{"formula": "Hg2B2O5", "sg": "#2", "xc": "PBE", "ρ [g cm⁻³]": 5.590, "mean nearest-neighbour (NN) spacing [angstrom]": 1.515, "lattice parameter a [angstrom]": 4.075, "lattice parameter b [angstrom]": 7.842, "lattice parameter c [angstrom]": 10.04, "mean distance d_avg of the 6 nearest atoms from the Hg site [angstrom]": 2.675}
{"formula": "CaCl2", "case": "two-dimensional structure, uniaxially strained in-plane by -3%, normal to a shortest lattice vector", "xc": "SevenNet-l3i5 (machine-learned potential)", "energy relative to the unstrained structure [meV atom⁻¹]": 3.401, "2D uniaxial stress σ (positive in tension) [N/m]": -0.747}
{"formula": "In6TeSSe4", "sg": "#8", "case": "(001) plane strained biaxially by -3.6%", "xc": "PBEsol+D3(BJ)", "calculated Eg^dir [eV]": 1.207}
{"formula": "Cd2Hg2SeTe3", "sg": "#8", "xc": "PBE", "cell volume per atom [Å3/atom]": 35.0}